LAK on r²SCAN geometries predicts that an In atom (bonded to 4 O and 1 H; to 4 O without the defect; 1.89 Å from the defect) at an O vacancy holding two H (charge 0; as two H on metals; the missing O was bonded to 1 In, 1 Ga and 1 Zn; nearest metals Zn at 2.6 Å, In at 2.6 Å, Ga at 2.7 Å, Zn at 2.9 Å and Zn at 3.2 Å) in InGaZnO4 (amorphous, low density, 5.53 g/cm³) (remark: such values missed their lab check, which had only other elements; a learned potential made the glass) has a quadrupole coupling C_Q of ¹¹⁵In of -227 MHz.